Computed values

Within PBEsol, TiCrAu10 in Pmma (2/2 SL) is found to have an electronic density of states near the Fermi level (within about 0.4 eV) of 0.605 states/eV per atom, a spin polarization around the Fermi energy of 13.84 % and a maximum local spin moment of 3.557 μ_B. HfTiGe in P4/mbm (1/1 SL) was studied in r²SCAN-L (remark: doubtful: the average over energy may be far from the value at the Fermi level itself, and can even change the other way), where its electronic density of states near the Fermi level (within about 0.4 eV) equals 0.534 states/eV per atom. Within PBEsol, Mn3Fe3Co2 in Pmm2 (1/1 SL) (remark: doubtful: the average over energy may be far from the value at the Fermi level itself, and can even change the other way) is found to have an electronic density of states near the Fermi level (within about 0.4 eV) of 1.123 states/eV per atom. Within PBEsol, Pt2Pd2SiGe in P4/nmm (2 + 2 superlattice) is found to have an electronic density of states near the Fermi level (within about 0.4 eV) of 0.207 states/eV per atom. Within HSE06, AlB2-type VB2 in P6/mmm is found to have an electronic density of states near the Fermi level (within about 0.4 eV) of 0.287 states/eV per atom. LaAuInGa2 in Imm2 was studied in PBEsol, where its electronic density of states near the Fermi level (within about 0.4 eV) equals 0.310 states/eV per atom. Within TM, Sc4Au2TlCd in P4/mmm (2/2 SL) is found to have an electronic density of states near the Fermi level (within about 0.4 eV) of 0.880 states/eV per atom. Within PBEsol, CoNiPt2 in Pmmm (2 + 2 superlattice) is found to have an electronic density of states near the Fermi level (within about 0.4 eV) of 1.299 states/eV per atom, a spin polarization around the Fermi energy of -41.31 % and a maximum local spin moment of 1.859 μ_B. Within PBEsol, L10 VPt is found to have an electronic density of states near the Fermi level (within about 0.4 eV) of 0.816 states/eV per atom. Within r²SCAN+D3(BJ), TaNbSe2S2 in Cm (1/1 SL) is found to have an electronic density of states near the Fermi level (within about 0.4 eV) of 0.488 states/eV per atom. rock-salt TiN in Fm-3m was studied in LAK, where its electronic density of states near the Fermi level (within about 0.4 eV) equals 0.430 states/eV per atom. Within PBEsol, ZrCuSiP in P4/nmm is found to have an electronic density of states near the Fermi level (within about 0.4 eV) of 0.193 states/eV per atom. Mo2Pd3Au3 in Pmmm (1/1 SL) was studied in LDA, where its electronic density of states near the Fermi level (within about 0.4 eV) equals 1.086 states/eV per atom. Within TM, orthorhombic RuB2 is found to have an electronic density of states near the Fermi level (within about 0.4 eV) of 0.254 states/eV per atom. Within WC, Sc2Al in P63/mmc is found to have an electronic density of states near the Fermi level (within about 0.4 eV) of 1.154 states/eV per atom. Within OFR2, Mg4Ag6InHg in P2/m (1/1 SL) is found to have an electronic density of states near the Fermi level (within about 0.4 eV) of 0.246 states/eV per atom.